Calculated properties

1. aqueous cleavage of the Si-N bond of Si(OPO(OH)2)(OH)2-NHSiH3 (a cluster model of nitride in phosphoric acid) by water (helped by NH3), 1 M etchant, 3 more waters treated explicitly, associative channel: ωB97M-V/SMD//B3LYP-D4 (remark: this method missed its lab check; ωB97M-V's Si-N barriers are far below those from measured etch rates) contribution of the gas-phase electronic energy to Δ‡G at T = 25 °C 107.6 kJ mol⁻¹, implicit solvation contribution to the free energy barrier at 25 °C -56.1 kJ mol⁻¹, ΔZPE term of the free-energy barrier ΔG‡ at 25 °C 0.7 kJ mol⁻¹, thermal enthalpy contribution to ΔG‡ at 25 °C -1.3 kJ mol⁻¹, −TΔS contribution to ΔG‡ at 25 °C 2.2 kJ mol⁻¹
2. the gas-phase protolysis NbF5 + HBr → NbBrF4 + HF: transition-state theory with Eckart tunneling on ωB97M-V//ωB97X-D3(BJ) (remark: this method missed its lab check on rates) log₁₀ of the second-order rate constant (cm³ molecule⁻¹ s⁻¹) in the infinite-pressure limit at 100 °C -17.7, log₁₀ of the second-order rate constant (cm³ molecule⁻¹ s⁻¹) in the infinite-pressure limit at 200 °C -16.7, log₁₀ of the second-order rate constant (cm³ molecule⁻¹ s⁻¹) in the infinite-pressure limit at 300 °C -16.0, log₁₀ of the second-order rate constant (cm³ molecule⁻¹ s⁻¹) in the infinite-pressure limit at 400 °C -15.5
3. initially bare MgO(100), then modified (O replaced by 2 Cl: 0.7 per nm²), recoil ejection of Cl from the surface, kick along the outward normal to the Cl atom, which has 2 Cl-Mg bonds to the surface and is outermost, 1.41 nm² cell at 0 K, one trajectory after a recoil of 5.393 eV: r2SCAN molecular dynamics m(Cl) within the atomic spheres at t = 9.72 fs 0.00 μB, m(Cl) within the atomic spheres at t = 20.41 fs 0.00 μB, m(Cl) within the atomic spheres at t = 29.93 fs 0.00 μB, m(Cl) within the atomic spheres at t = 42.03 fs 0.00 μB
4. GaN, boron substituting for gallium next to tin substituting for gallium (B_Ga–Sn_Ga), charge +1, C1 symmetry, local vibrational mode: the 3rd highest of 7: PBEsol at r2SCAN's lattice (remark: may lie within the host's longitudinal optical band) ν_harm 737 cm-1
5. 4H-SiC, tungsten substituting for silicon (W_Si), 4H phase, k-type Si position, uncharged defect, 2 unpaired e⁻: r2SCAN + T-matrix (remark: not checked against measurements; leaves out scattering by the defect's spin or reorientation) lowest resonance frequency in phonon scattering from the phase shifts, including broad resonances 2.8 THz
6. a shorted capacitor of polar (Pca21) ZrO2 (001) between W(110) electrodes, 8 cation planes thick, bcc W strained to fit the film, abrupt single-domain model, polarization counted from cubic fluorite, with 1/2 O added and 1/2 H added for each outermost cation at its top interface, polarized away from the top interface, at the interface that the polarization points away from: r2SCAN+rVV10 (remark: not checked against measurements) interfacial H–W contact density (H in the film, W in the electrode) 8.8 per nm², minimum d(H–W) across the interface (film H, electrode W) 1.81 Å, mean contact distance between the film's hydrogen and the electrode's tungsten atoms 1.93 Å, interfacial O–W contact density (O in the film, W in the electrode) 23.8 per nm², minimum d(O–W) across the interface (film O, electrode W) 1.98 Å, mean contact distance between the film's oxygen and the electrode's tungsten atoms 2.14 Å
7. amorphous In-Ga oxide (In:Ga = 3:1), Ga atom (neighbours O at 1.87, 1.93, 1.96 and 1.96 Å; H at 1.73 Å; nearest metal Ga at 3.03 Å; 1.72 Å from the defect) at interstitial H (charge -1; as H on metal; nearest metals Ga at 1.7 Å, In at 2.3 Å, Ga at 2.9 Å, Ga at 3.2 Å and In at 3.3 Å): LAK ΔSCF on r2SCAN geometries (remark: not checked against measurements; a learned potential made the glass; usually not the lowest form at this charge; without the cell's charged background, about 0.2 eV higher per unit of positive charge) Ga 2p XPS binding energy shift vs. the mean over Ga atoms in the defect-free film -0.58 eV
8. the reaction TiCpCl3* → Ti(cyclo[CCHCHCHCH])Cl3* + H* on Al-terminated Al3Ti(110) precovered with 2.9 CH3CH(CH2)CH3 per nm², 1.4 nm² cell: harmonic transition-state theory on rev-vdW-DF2 (remark: this method missed its lab check on clean surfaces' barriers; the program warned about an electronic state; the layer rearranges into a higher form than its reference, and a lower one may exist; the search may have missed a lower arrangement of the layer; may be too fast, as any rise to the separated fragments isn't counted) log10 kf(200 °C) in s⁻¹ 1.9, log10 kf(300 °C) in s⁻¹ 3.7, log10 kf(400 °C) in s⁻¹ 4.9